Simulation summary

Formula	Symmetry	Case	Theory	Formation enthalpy [eV atom⁻¹]
Be3P2	Ia-3	no spin	DFT-r2SCAN	-0.30